1. Cs1 F12 Fe3 K2 in Pmma: r²SCAN+U density ρ 3.58 g/cm3, decomposition energy (negative if stable) 28 meV/atom
2. Na-ordered P2-NaCo₂O₄ in Pmmn: r²SCAN+U density ρ 4.52 g/cm3, decomposition energy (negative if stable) -8 meV/atom
3. zinc metagermanate (ZnGeO₃) in Pnma: DFT (r2SCAN) density ρ 6.67 g/cm3, decomposition energy (negative if stable) 100 meV/atom, cohesive energy of the solid 4.45 eV/atom
4. In1 Sc1 in P4/mmm: DFT (r2SCAN) density ρ 5.96 g/cm3, cohesive energy of the solid 3.77 eV/atom, density of states at the Fermi level 0.539 per eV per atom